r2SCAN with semicore states run on In-Ga-Zn oxide (amorphous, 2:2:1 metal atomic ratio), In atom (bonded to 5 O at 1.97 to 2.65 Å), melt-quench model no. 7, without defects (remark: such values missed their lab check, which had only other elements; a learned potential made the glass) finished: C_Q(¹¹⁵In) = -378 MHz
r²SCAN run on amorphous In-Ga-Zn oxide (In:Ga:Zn = 1:3:2), In atom (bonded to 4 O; to 5 O without the defect; 2.50 Å from the defect) at an O vacancy (charge 0; the missing O was bonded to 1 In, 1 Ga and 2 Zn; nearest metals Ga at 1.4 Å, Zn at 1.4 Å, In at 2.5 Å, Zn at 2.7 Å and Zn at 3.4 Å) (remark: such values missed their lab check, which had only other elements; a learned potential made the glass) finished: C_Q(¹¹⁵In) = -223 MHz, electric field gradient asymmetry parameter = 0.79
r²SCAN run on amorphous phase of InGaZnO₄ (3 K/ps quench), In atom (neighbours O at 2.09, 2.11, 2.11, 2.16 and 2.39 Å; nearest metal Zn at 3.13 Å; 3.92 Å from the defect) at interstitial H (charge +1; as a hydroxyl; nearest metals Zn at 2.3 Å, Ga at 2.4 Å, Zn at 2.4 Å, In at 2.6 Å and Zn at 2.7 Å) (remark: such values missed their lab check, which had only other elements; a learned potential made the glass; the sign means little, as η is near 1) finished: C_Q(¹¹⁵In) = 248 MHz, electric field gradient asymmetry parameter = 0.99
HSE06 on r2SCAN geometries run on In-Ga-Zn oxide (amorphous, 2:1:1 metal atomic ratio), In atom (bonded to 5 O and 1 H; to 6 O without the defect; 2.15 Å from the defect) at an O vacancy holding two H (charge +2; as one H on metal and a hydroxyl; the missing O was bonded to 1 In, 1 Ga and 1 Zn; nearest metals Ga at 1.8 Å, Zn at 2.1 Å, In at 2.1 Å, Ga at 3.0 Å and Zn at 3.6 Å) (remark: such values missed their lab check, which had only other elements; a learned potential made the glass; includes a lasting rearrangement of the glass) finished: C_Q(¹¹⁵In) = -269 MHz